Calculated properties

formula; system; method; remark; distance from the P atom to its nearest neighbour, C (charge +1) [Å]
3C-silicon carbide; interstitial phosphorus; r2SCAN meta-GGA; this charge state isn't settled; 1.74